- NaCo₂Mn₃O₈ [C2/m]: r2SCAN formation energy -1.79 eV/atom
- RbH2PO4 [P2/m]: r2SCAN formation energy -1.38 eV/atom; vs experimental value: RbH2PO4 (I-42d): formation enthalpy -1569.7 kJ/mol (298 K)
- Ni₂Ga₅ [R3̄m], spin-unpolarized: r2SCAN formation energy -0.22 eV/atom
- Ta₄V₂Ni₃Si₃ [Amm2]: r2SCAN formation energy -0.52 eV/atom